First-principles data

According to PBEsol, Ti<sub>2</sub>CO (space group I4<sub>1</sub>/amd) has a softest optical mode frequency at q = 0 (negative if unstable) of 230.3 cm^-1.
According to PBEsol, Rb2PBr5 (space group I4mm) has a softest optical mode frequency at q = 0 (negative if unstable) of 25.73 cm^-1, an average ε<sub>∞</sub> of 3.675, a n<sub>∞</sub> (orientational average) of 1.917 and a refractive index difference n<sub>e</sub> − n<sub>o</sub> of -0.235.
At the PBEsol level, MgHfZrAg (space group P4mm) shows a softest optical mode frequency at q = 0 (negative if unstable) of 97.40 cm^-1.
At the PBEsol level, CoCu<sub>7</sub> (space group P2<sub>1</sub>/m) shows a softest optical mode frequency at q = 0 (negative if unstable) of 45.24 cm^-1.
According to r2SCAN, Y2Fe3Si (space group P63/mmc) (remark: doubtful) has a softest optical mode frequency at q = 0 (negative if unstable) of 94.98 cm^-1.
According to PBEsol, Ag<sub>3</sub>Cu<sub>2</sub> (space group P4/mmm) has a softest optical mode frequency at q = 0 (negative if unstable) of 43.87 cm^-1.
According to rVV10, Hf<sub>4</sub>TiSSe<sub>9</sub> (space group Cm) has a softest optical mode frequency at q = 0 (negative if unstable) of -130.0 cm^-1.
According to PET-OMat-S (machine-learned potential), TaCoAl<sub>2</sub> (space group P4/mmm) has a softest optical mode frequency at q = 0 (negative if unstable) of 136.5 cm^-1.
According to PBEsol, monoclinic ordered Rb0.5K0.5SbS2 (space group C2) has a softest optical mode frequency at q = 0 (negative if unstable) of 42.28 cm^-1.
According to PBEsol, Mg<sub>3</sub>Zn<sub>2</sub>Sn (space group P4/mmm) has a softest optical mode frequency at q = 0 (negative if unstable) of 53.22 cm^-1.
According to PBEsol, HfTi2C3 (space group I4/mmm) has a softest optical mode frequency at q = 0 (negative if unstable) of 180.2 cm^-1.
At the EAM (force field) level, Pd<sub>4</sub>Au<sub>3</sub>Al (space group I4/mmm) (remark: doubtful: it relaxed to a cell whose proportions differ from the given one's by over 8%) shows a softest optical mode frequency at q = 0 (negative if unstable) of 70.06 cm^-1.
According to PET-MAD-S 1.6 (machine-learned potential), CaIn<sub>2</sub>SnBi<sub>2</sub> (space group Pmc2<sub>1</sub>) (remark: doubtful: it relaxed to a cell whose proportions differ from the given one's by over 8%) has a softest optical mode frequency at q = 0 (negative if unstable) of 25.08 cm^-1.
At the PBEsol level, In<sub>3</sub>P<sub>2</sub>As (space group Cc) shows a softest optical mode frequency at q = 0 (negative if unstable) of 46.95 cm^-1.
At the PET-OMAD-S (machine-learned potential) level, Au<sub>4</sub>Cu<sub>5</sub>Zn (space group C2/m) shows a softest optical mode frequency at q = 0 (negative if unstable) of 55.71 cm^-1.
At the PBEsol level, Hf<sub>4</sub>Rh<sub>3</sub>Zn (space group I4/mmm) shows a softest optical mode frequency at q = 0 (negative if unstable) of 46.97 cm^-1.